First-principles data

ordered Ge0.5Si2.5N4 (#82), neutral vacant Si site (site 2 of 2), 56-atom simulation cell by LDA => average outward relaxation of the first-neighbor shell around the defect 0.201 Å, max. displacement of host atoms 0.266 Å
Pb3S2Se (#2), neutral Se antisite on the Pb site (next to 5 S and 1 Se), 36-atom simulation cell by r2SCAN => average outward relaxation of the first-neighbor shell around the defect 0.080 Å, max. displacement of host atoms 0.314 Å
GeSi9 (Cm), neutral Si vacancy (site 8 of 9), 30-atom cell by PBE => average outward relaxation of the first-neighbor shell around the defect -0.194 Å, max. displacement of host atoms 0.291 Å
AsSbS3 (C2/m), neutral S-on-As antisite, 30-atom cell by r2SCAN+D3(BJ) => average outward relaxation of the first-neighbor shell around the defect 0.259 Å, max. displacement of host atoms 0.788 Å
Ba2Hf3O9Sr (#10), neutral vacant Ba site, 30-atom simulation cell by PBEsol => average outward relaxation of the first-neighbor shell around the defect 0.108 Å, max. displacement of host atoms 0.197 Å
B4C4HgMg (#10), neutral vacant C site (site 1 of 2), 40-atom simulation cell by PBE => average outward relaxation of the first-neighbor shell around the defect 0.505 Å, max. displacement of host atoms 0.802 Å
Al8CdCu3 (#65), neutral vacant Al site (next to 6 Al, 1 Cd and 3 Cu), 24-atom simulation cell by PBEsol => average outward relaxation of the first-neighbor shell around the defect -0.235 Å, max. displacement of host atoms 2.242 Å
SnGeSi4N8 (Pm), neutral N-on-Si antisite (site 4 of 4), 28-atom cell by PBE => average outward relaxation of the first-neighbor shell around the defect -0.116 Å, max. displacement of host atoms 0.675 Å
Au4BiPb (#216), neutral vacant Pb site, 24-atom simulation cell by PBE => average outward relaxation of the first-neighbor shell around the defect -0.063 Å, max. displacement of host atoms 0.198 Å
O6SnSr2Zr (#87), neutral Sr antisite on the Zr site, 40-atom simulation cell by PBE => average outward relaxation of the first-neighbor shell around the defect 0.206 Å, max. displacement of host atoms 0.318 Å
InGaAl4P6 (C222), neutral P vacancy (next to 4 Al), 24-atom cell by PBEsol => average outward relaxation of the first-neighbor shell around the defect -0.158 Å, max. displacement of host atoms 0.400 Å
BST50 (BaSrTi2O6) (#107), neutral vacant Ti site, 30-atom simulation cell by PBEsol => average outward relaxation of the first-neighbor shell around the defect 0.111 Å, max. displacement of host atoms 0.208 Å
MgTe3Zn2 (#156), neutral vacant Te site (next to 1 Mg and 3 Zn), 24-atom simulation cell by PBEsol => average outward relaxation of the first-neighbor shell around the defect -0.101 Å, max. displacement of host atoms 0.965 Å
Cd6SSe5 (#8), neutral vacant Se site (site 2 of 5), 24-atom simulation cell by PBE => average outward relaxation of the first-neighbor shell around the defect -0.146 Å, max. displacement of host atoms 0.870 Å
Ti3NbCN3 (R3m), neutral C vacancy, 32-atom cell by PBEsol => average outward relaxation of the first-neighbor shell around the defect 0.069 Å, max. displacement of host atoms 0.085 Å
VSe2 (P-3m1), neutral V vacancy, 24-atom cell by PBE+D3(BJ) => average outward relaxation of the first-neighbor shell around the defect -0.077 Å, max. displacement of host atoms 0.086 Å
gallium phosphide (GaP), neutral Ga antisite on the P site, 32-atom simulation cell by PBEsol => average outward relaxation of the first-neighbor shell around the defect 0.062 Å, max. displacement of host atoms 0.062 Å
P4Si3 (#220), neutral vacant Si site, 28-atom simulation cell by PBE => average outward relaxation of the first-neighbor shell around the defect -0.488 Å, max. displacement of host atoms 1.137 Å
FeSi-type GeRu, neutral vacant Ru site, 32-atom simulation cell by PBE => average outward relaxation of the first-neighbor shell around the defect -0.062 Å, max. displacement of host atoms 0.168 Å
Co3NiSi8 (#221), neutral vacant Si site, 24-atom simulation cell by r2SCAN => average outward relaxation of the first-neighbor shell around the defect -0.008 Å, max. displacement of host atoms 0.028 Å
ordered In0.5Al0.5Sb (#115), neutral Al antisite on the Sb site, 32-atom simulation cell by r2SCAN => average outward relaxation of the first-neighbor shell around the defect -0.117 Å, max. displacement of host atoms 0.252 Å
KNaO6Sb2 (#146), neutral Na antisite on the K site, 40-atom simulation cell by PBE => average outward relaxation of the first-neighbor shell around the defect -0.058 Å, max. displacement of host atoms 0.086 Å
S4SeTeZn6 (#156), neutral vacant S site (site 2 of 4), 36-atom simulation cell by PBEsol => average outward relaxation of the first-neighbor shell around the defect -0.063 Å, max. displacement of host atoms 0.749 Å
ordered WSe1.5Te0.5 (#164), neutral vacant Te site, 36-atom simulation cell by rev-vdW-DF2 => average outward relaxation of the first-neighbor shell around the defect -0.136 Å, max. displacement of host atoms 0.163 Å